compound & case & method & remark & activation energy E$_a$ (reference: reactants adsorbed separately) [eV] \\
\hline
reaction MoF$_6$* + Si* → MoF$_5$* + SiF* on Mo(110) precovered with 10.7 Si per nm² & 1.12 nm² cell & optB88-vdW//rev-vdW-DF2 & the same calculation in rev-vdW-DF2 missed its lab check on clean surfaces' barriers; the surface itself rearranges; an adsorbed state may be short-lived; only an estimate, as no saddle converged; further bonds break past the saddle & 0.54 \\
reaction CHCHCCCH$_2$CHC* + O* → CCHCH$_2$CCCHC* + OH* on the Ir(111) surface & - & rev-vdW-DF2 & this method missed its lab check; a much lower path may exist & 1.72 \\
the reaction cyclo[C(C(CH2)2)CH(O)CHC(CH)CHCH]* + O* → cyclo[C(C(CH2)2)CH(O)CHC(C)CHCH]* + OH* on Ru(0001) & - & RPBE//rev-vdW-DF2 & - & 1.44 \\
the reaction Rh(acac)2* + O* → Rh(CH3C(O)CHC(CH2)O)(acac)* + OH* on Rh(111) & acac: acetylacetonate & rev-vdW-DF2 & this method missed its lab check & 1.00 \\